Calculations on BaNb2O6 (C2/m) with r²SCAN + spin-orbit coupling yield a magnitude of the valence-band spin splitting of 0.00 meV, a coefficient α of the SOC-induced valence-band spin splitting of 0.00 eV Å, a conduction-band spin splitting of 0.00 meV and a spin-splitting strength α in the conduction band of 0.00 eV Å. Calculations on Ruddlesden-Popper SrLa2Al2O7 (I4/mmm) with r²SCAN + spin-orbit coupling yield a magnitude of the valence-band spin splitting of 0.00 meV, a coefficient α of the SOC-induced valence-band spin splitting of 0.00 eV Å, a conduction-band spin splitting of 0.00 meV and a spin-splitting strength α in the conduction band of 0.00 eV Å.